Calculated properties

| compound | space group | theory | result |
|---|---|---|---|
| monoclinic Tl2PbV3F12 | C2/m | r2SCAN+U | volume per atom 16 A^3/atom |
| monoclinic CaBi2Ta2O9 | C2/m | r²SCAN | ΔEf -2.6 eV/atom |
| Cs2LiPuI5 | Cmc21 | r2SCAN+U | average QTAIM atomic volume of Cs 41.8 Å³; average QTAIM atomic volume of Li 4.4 Å³; average QTAIM atomic volume of Pu 26.9 Å³; average QTAIM atomic volume of I 59.5 Å³ |
| tetragonal Li3TaO4 | I4/mmm | r²SCAN | atomization energy per atom with SOC 5.60 eV/atom |
| monoclinic PdSeO3 | P21/m | r2SCAN+rVV10 | in-plane electron effective mass 2.2 m_0; density-of-states mass of conduction electrons 5.0 m_0; effective conduction band density of states (300 K) 2.8e+20 cm⁻³; energy difference between the first and second conduction bands 0.00 eV; effective hole mass 2.2 m_0; hole effective mass parallel to the layers 1.7 m_0 |
| orthorhombic Zr4Cr2Ge5 | Ibam | r²SCAN | average Bader charge of Zr 1.36 e; average Bader charge of Cr 0.57 e; average Bader charge of Ge -1.31 e |
| tetragonal CuMnSe2 | P-4m2 | r²SCAN | plasma frequency 3.47 eV; RMS Fermi velocity 4.87 ×10⁵ m/s; bulk resistivity × electron mean free path 21.5 ×10⁻¹⁶ Ω m²; plasma frequency along the direction where it is lowest 3.19 eV; Drude plasma energy (maximum over directions) 3.59 eV; resistivity × MFP along the best axis 20.0 ×10⁻¹⁶ Ω m² |
| hexagonal CaSeO4 | P6422 | r²SCAN | in-plane (ab) electron effective mass 0.70 m_0; electron effective mass along c 0.50 m_0 |
| LiCrP2O7 | P21 | r2SCAN+U | CBM effective mass 2.40 m_0 |
| monoclinic Sr2PdSn2O8 | C2/m | r²SCAN | Vzz at the Sr nucleus -6.65 ×10²¹ V/m²; electric field gradient asymmetry η at the strontium nucleus 0.10; unsigned quadrupole coupling constant (QCC) of Sr 49.0 MHz; highest ν_NQR(Sr) 8.17 MHz; Vzz at the Sn nucleus 9.83 ×10²¹ V/m²; electric field gradient asymmetry η at the tin nucleus 0.50 |
| EuOs4Sb12 | Im-3 | r2SCAN+rVV10 | average Bader charge of Eu 1.41 e; average Bader charge of Os -0.71 e; average Bader charge of Sb 0.12 e |
| Sr2Pd2Ag | C2/c | r²SCAN | ΔEf -0.5 eV/atom |